Calculated properties

RPBE at r²SCAN's lattice run on fluorite CaF2, complex formed by a native F interstitial and H in an interstitial position, charge 0, C3v symmetry, local vibrational mode: the highest of 4, mainly a stretch of F-H (remark: rough, as the stretch pulls hard on its neighbours) finished: harmonic wavenumber = 2531 1/cm
LAK with a full core hole on r²SCAN geometries run on amorphous gallium zinc oxide with an atomic Ga:Zn ratio of 5:1, O atom (neighbours Ga at 1.83 Å (which has 4 O), Ga at 1.91 Å (5 O), Zn at 2.03 Å (5 O)), pristine, quenched model 6, 1 eV broadening, energies calibrated against the measured ZnO peak (remark: such values missed their lab check; a learned potential made the glass) finished: onset energy of the oxygen K-edge NEXAFS spectrum at the 0.25 Mb level = 532.07 eV, center of mass of the O K-edge XAS spectrum between 528 and 548 eV = 538.62 eV, location of the 1st of 3 maxima in the O K-edge absorption cross-section = 533.7 eV, O K-edge absorption peak energy (2nd of 3 peaks) = 537.5 eV, E_peak (O K-edge absorption, peak 3 of 3) = 541.2 eV
DFT (r2SCAN) run on tetragonal GeO2, Rh-on-Ge substitution, μ_tot(q = 0) = 1 μB, μ_tot(q = -1) = 0 μB (remark: this method missed its lab check) finished: charge-state transition level (-/0) referenced to the VBM = 1.37 eV, charge-state transition level (-/0) under the CBM = 1.13 eV
ωB97M-V/SMD//B3LYP-D4 run on H3PO4-assisted hydrolysis of the Si–N bond in the SiCN cluster model SiF3-NHSi(CH3)3 in aqueous solution, 3 additional explicit H₂O, etchant at 1 mol L⁻¹, associative reaction path (remark: this method missed its lab check; ωB97M-V's Si-N barriers are far below those from measured etch rates) finished: gas-phase electronic term ΔE‡_gas of the Gibbs energy of activation at 25 °C = 122.2 kJ/mol, continuum solvation contribution to ΔG‡ at 25 °C = -43.2 kJ/mol, ZPE correction to the activation free energy at 25 °C = -14.6 kJ/mol, thermal enthalpy correction to ΔG‡ (excluding ZPE) at 25 °C = 1.2 kJ/mol, ΔG‡ − ΔH‡ at 25 °C (entropic term, −TΔS‡) = -5.3 kJ/mol
RPBE//r²SCAN+rVV10 run on clean IrO2(110) slab, etch step CCl4(g) → CCl3 (on 1 Ir) + Cl (on 1 Ir), where the CCl3 is held only through its Cl, with no bond from its C to the surface (CCl4 breaking its C-Cl bond), 1.20 nm² supercell (remark: not checked against measurements; a far lower form of the product probably exists; its electronic state is in doubt) finished: ΔE_rxn (separated reactants → product) = -0.23 eV
r²SCAN+rVV10 run on otherwise H-covered Si(110), reaction BH3(g) → BH2* + H* (dissociative adsorption) at two top atoms that face each other across a trough (bare Si and bare Si), 1.25 nm² cell finished: d(B-Si) of the new bond, product = 2.06 Å, d(H-Si) of the new bond, product = 1.61 Å
r²SCAN-D4/SMD//B3LYP-D4 run on the aqueous cleavage of the Si-N bond of SiF3-NHSiH3 (a cluster model of silicon nitride) by HF, no further explicit waters, etchant at 1 mol/L, associative path (remark: this method missed its lab check; ωB97M-V's Si-N barriers are far below those from measured etch rates) finished: ΔG‡(25 °C, largest rise from reactants or any earlier minimum) = 71.3 kJ/mol, log10 of the pseudo-first-order Eyring rate constant per bond in s⁻¹ at 25 °C and 1 mol/L etchant = 0.3
PBE0-D3(BJ)//ωB97X-D3(BJ) run on the gas-phase protolysis ZrH3Cl + H2 → ZrH4 + HCl (remark: the same calculation in ωB97M-V missed its lab check on transition metals' reaction enthalpies) finished: ΔH of reaction at 298 K = 211.3 kJ/mol
r²SCAN+rVV10 run on NH2/H-terminated GaN(10-10) (one NH2 per surface Ga, one H per surface N), reaction N-H* + TiCl4 → N-TiCl3* + HCl (first ligand exchange), cell area 0.99 nm² finished: d(Ti–N) of the new bond in the product = 1.80 Å
RPBE on r²SCAN geometries run on hexagonal AlTa2C (#194), Fe diffusion via vacancies, substitutional on the Al site, paired with V_Al (remark: not checked against measurements; activation energies built on it missed their lab check) finished: Em in the (001) plane = 0.79 eV, maximum saddle-point energy of the dopant-moving jumps, with the lowest dopant–vacancy pair as zero = 0.79 eV
harmonic transition-state theory on RPBE//rev-vdW-DF2 run on the reaction CH3CCH2* → CH3CCH* + H* on Si/Ti-terminated Ti5Si3(0001) (remark: the program warned about an electronic state; no saddle, as the path falls straight to the products) finished: log10 of the reverse reaction rate per site in s⁻¹ at unit coverages and 300 °C = -3.4
DFT (r2SCAN) run on amorphous indium gallium oxide with an atomic In:Ga ratio of 1:5, O atom (bonded to 1 In and 2 Ga; 2.80 Å from the defect) at interstitial H (charge +1; as a hydroxyl; nearest metals Ga at 2.3 Å, Ga at 2.5 Å, Ga at 2.6 Å, Ga at 2.7 Å and Ga at 2.9 Å) (remark: not checked against measurements; a learned potential made the glass; without the cell's charged background, about 0.2 eV higher per unit of positive charge; with the core hole its sign may differ) finished: ΔEB(O 1s, initial state) with respect to the pristine-film O average = 0.25 eV, O 1s BE shift (initial state only, same atom, defective minus pristine) = 0.52 eV